| crystal | symmetry | system | method | net magnetic moment μ [Bohr magnetons per atom] |
|---|---|---|---|---|
| Cu | - | (111) film, about 10 Å thick, with Ni for the outermost Cu | revPBE | 0.2 |
| Co4 Fe6 Ni1 Pt1 | C2/m, No. 12 | - | WC | 1.9 |